Calculated properties

When Rb$_{2}$CaMnF$_{6}$ [No. 123] is calculated with PBE+U, the average volume per atom is 17 Å³ per atom.
We ran rev-vdW-DF2 on SnGeTe2 [R3m] and found that its average volume per atom is 31 Å³ per atom.
We ran GGA-PBEsol on Ni$_{4}$HfZrSi$_{4}$ [No. 65] (uniaxially strained by +1% along [010]) and found that its average volume per atom is 13 Å³ per atom.
When SnMoO$_{5}$ [No. 31] is calculated with PET-OMat-S (machine-learned potential), the average volume per atom is 14 Å³ per atom.
When Mg4HfSiO8 [C2/m] (+2% uniaxial strain along [010]) is calculated with PET-OMAD-S (machine-learned potential), the average volume per atom is 11 Å³ per atom.
When Sc3InAlN5 [Imm2] (-0.75% biaxial strain in the (001) plane) is calculated with GGA-PBE, the average volume per atom is 11 Å³ per atom.
We ran PET-MAD-S 1.6 (machine-learned potential) on LaRh$_{3}$Si$_{2}$ [No. 191] and found that its average volume per atom is 17 Å³ per atom.
When Dy$_{3}$Os$_{6}$Ni$_{2}$B$_{6}$ [No. 69] is calculated with GGA-PBE, the average volume per atom is 13 Å³ per atom.